DFT results

## Li₃VS₃Te (R3m, no. 160)
r²SCAN results
harmonic mean of the directional hole effective masses: 1.663 m_0
modulus of rigidity (Hill average): 5.74 GPa
modulus of elasticity (Hill average): 14.78 GPa
stiffness matrix element C11: 20.69 GPa
stiffness matrix element C12: 6.98 GPa

## La3Al15Si5O37 (Cc)
r2SCAN+D3(BJ) results
remark: doubtful: the cell isn't fully relaxed
harmonic mean of the directional hole effective masses: 7.938 m_0

## BeZn₄S₅ (beryllium zinc sulfide) (R3m, no. 160)
GGA-PBEsol results
harmonic mean of the directional hole effective masses: 0.417 m_0

## SrCaO₂ (strontium calcium oxide) (R3̄m, no. 166), (0001) biaxial strain, ε = -2%
r²SCAN results
harmonic mean of the directional hole effective masses: 0.918 m_0
elastic strain energy: 8.886 meV atom⁻¹
average in-plane stress (σ_xx + σ_yy)/2 (tensile > 0): -4.486 GPa